Calculations on Cu₂HgO₂ (P4₃2₁2, tetragonal) with r2SCAN yield a bulk modulus of 63 GPa.
With HSE06, we obtain for Na6CdCl8 (Fm-3m) a net magnetic moment of 0.0 μB/atom.
With r2SCAN, we obtain for Na₂Sr₃Pd (Cmmm, orthorhombic) a formation energy of -0.2 eV/atom.
Calculations on Zn₃Te₂Se (Cc, monoclinic) with phonons at Γ and the response to a field (r2SCAN+rVV10) yield a static permittivity, as AMSET was given it of 10.1 and a polar phonon's effective energy of 27 meV.
Calculations on Zn₂GeTe₄ (I4̄, tetragonal) with r2SCAN+rVV10 yield a volume of 30 Å³/atom.
Calculations on La₂Rh₂Ge (C2/c, monoclinic) with r2SCAN yield a volume of 22 Å³/atom.
Calculations on Ni2CuB (Cmcm) (spin-orbit: if heavy) with r2SCAN yield a phonon-limited resistivity at 300 K along the best direction in r2SCAN, with any correction for spin-orbit coupling of 10.05 μΩ cm, a ratio of the highest to the lowest resistivity by direction in r2SCAN, with any correction for spin-orbit coupling of 1.20, a phonon-limited resistivity at 77 K by Ziman's formula in r2SCAN, with any correction for spin-orbit coupling of 1.48 μΩ cm, a rise of the phonon-limited resistivity with temperature at 300 K in r2SCAN, with any correction for spin-orbit coupling of 0.394 % per K, a Drude lifetime of the electrons at 300 K in r2SCAN, with any correction for spin-orbit coupling of 15.8 fs and a plasma energy in r2SCAN, with any correction for spin-orbit coupling of 5.31 eV.
With r2SCAN+rVV10, we obtain for the (110) surface of La3SnS6 (Cmc21) a surface energy of 0.7 J/m2.
With r2SCAN+U, we obtain for BiCo₂O₆ (P3̄1m, trigonal) a bulk modulus of 192 GPa.
Calculations on Ti2V2C3 (C2/m) with r2SCAN, for the best-conducting or the mean polarisation (remark: above a zero of ε1 at 0.84 eV that is too damped to count) yield an energy of the lowest plasmon for the best-conducting or the mean polarisation of 12.53 eV.
With r2SCAN+rVV10, we obtain for the Pb₂P₂Se₆ (101̄) surface (P2₁/c, monoclinic) a surface energy of 0.3 J/m2.
With r2SCAN, we obtain for the (110) surface of GaTi3N4 (Pm-3m) a surface energy of 1.0 J/m2.